Calculated properties

When LaY2Se4 (Cmcm) is calculated with r²SCAN+rVV10, the calculated band-gap energy is 0.00 eV.
We ran HSE06 hybrid DFT on SrNi$_2$Fe(PO$_4$)$_3$ (Imma) and found that its calculated band-gap energy is 3.44 eV.
When CsTiSnCl$_6$ (C2) is calculated with r²SCAN+U+rVV10, the calculated band-gap energy is 1.79 eV.
We ran r2SCAN meta-GGA on Zr6Au5In (Immm) and found that its calculated band-gap energy is 0.00 eV.